{"compound": "monoclinic HfO2(001) on amorphous SiO2", "system": "Si atom (bonded to 3 O at 1.62 to 1.64 Å and 1 Si at 2.42 Å; 1.4 Å from the defect's centre; 6.1 Å into the amorphous SiO2 from the interface) at an O vacancy (charge 0; 6.2 Å into the amorphous SiO2 from the interface) in a stack", "method": "HSE06 ΔSCF", "remark": "atoms' shifts narrowly missed their lab check; one small model of the interface; the frozen core made Si's shifts 12% too large in test molecules", "core-level Si 2p binding-energy shift (relative to the mean line inside the amorphous SiO2 without the defect) [eV]": -0.80}
{"compound": "SiO₂ on (11̄00) 4H-SiC", "system": "Si atom (bonded to 4 O at 1.58 to 1.84 Å; 3.2 Å from the defect's centre; 5.9 Å into the amorphous SiO2 from the other interface) at an O vacancy (charge +2; 4.6 Å into the amorphous SiO2 from the interface) in a stack", "method": "r²SCAN ΔSCF on HSE06 geometries", "remark": "atoms' shifts narrowly missed their lab check; one small model of the interface; atoms move off their sites; a final state kept from drawing electrons into an empty level; the frozen core made Si's shifts 12% too large in test molecules; includes this model's interface dipole; not converged with the cell's size", "core-level Si 2p binding-energy shift (relative to the mean line inside the 4H-SiC without the defect) [eV]": 4.84}
{"compound": "Si₃N₄ with an overlayer of SiO₂", "system": "Si atom (bonded to 3 N at 1.72 to 1.79 Å and 1 Si at 2.29 Å; bonded to the added Si; 6.2 Å into the amorphous Si3N4 from the interface) at interstitial Si (charge -2; 5.8 Å into the amorphous Si3N4 from the interface) in a stack", "method": "PBEsol ΔSCF on HSE06 geometries", "remark": "atoms' shifts narrowly missed their lab check; one small model of the interface; includes a wider rearrangement of the stack; a bond of the stack has broken; the frozen core made Si's shifts 12% too large in test molecules", "core-level Si 2p binding-energy shift (relative to the same atom without the defect) [eV]": -1.56, "initial-state part of the Si 2p shift (relative to the same atom without the defect) [eV]": -1.36, "final-state (screening) part of the Si 2p shift (relative to the same atom without the defect) [eV]": -0.20}
{"compound": "SiO₂ on (001)-oriented Si₀.₇₅Ge₀.₂₅ strained to match the silicon lattice", "system": "Si atom (bonded to 4 O at 1.60 to 1.65 Å; 4.8 Å from the defect's centre; 3.0 Å into the amorphous SiO2 from the interface) at interstitial H (charge +1; 4.8 Å into the amorphous SiO2 from the interface) in a stack", "method": "r²SCAN ΔSCF on HSE06 geometries", "remark": "atoms' shifts narrowly missed their lab check; one small model of the interface; the alloy is an ordered stand-in; the frozen core made Si's shifts 12% too large in test molecules", "core-level Si 2p binding-energy shift (relative to the same atom without the defect) [eV]": 0.68}
{"compound": "HfO₂/SiO₂ gate stack on Si(001)", "system": "Si atom (bonded to 3 O at 1.61 to 1.62 Å and 1 Si at 2.35 Å; bonded to the added O; 0.1 Å into the Si from the Si/SiO2 interface at the channel's upper face) at interstitial O (charge 0; 1.4 Å into the amorphous SiO2 from the Si/SiO2 interface at the channel's upper face) in a stack", "method": "r²SCAN ΔSCF on HSE06 geometries", "remark": "atoms' shifts narrowly missed their lab check; one small model of the interface; atoms move off their sites; the frozen core made Si's shifts 12% too large in test molecules", "core-level Si 2p binding-energy shift (relative to the same atom without the defect) [eV]": 0.47}
{"compound": "SiO₂/Si(001) under 1.5% biaxial compressive strain", "system": "Si atom (bonded to 4 O at 1.59 to 1.64 Å; 4.6 Å from the defect's centre; 5.4 Å into the amorphous SiO2 from the other interface) at interstitial H (charge +1; 4.8 Å into the amorphous SiO2 from the interface) in a stack", "method": "PBEsol ΔSCF on HSE06 geometries", "remark": "atoms' shifts narrowly missed their lab check; one small model of the interface; the frozen core made Si's shifts 12% too large in test molecules", "core-level Si 2p binding-energy shift (relative to the same atom without the defect) [eV]": 0.64, "initial-state part of the Si 2p shift (relative to the same atom without the defect) [eV]": 0.67, "final-state (screening) part of the Si 2p shift (relative to the same atom without the defect) [eV]": -0.03}
{"compound": "HfO₂-covered Si(001)", "system": "Si atom (bonded to 1 H at 1.51 Å, 1 O at 1.65 Å and 2 Si at 2.39 to 2.42 Å; bonded to the added H; 0.1 Å into the Si from the interface) at an O vacancy with added 2 H (charge 0; at the interface) in a stack", "method": "HSE06 ΔSCF", "remark": "atoms' shifts narrowly missed their lab check; one small model of the interface; the frozen core made Si's shifts 12% too large in test molecules", "core-level Si 2p binding-energy shift (relative to the mean line inside the Si without the defect) [eV]": 1.22}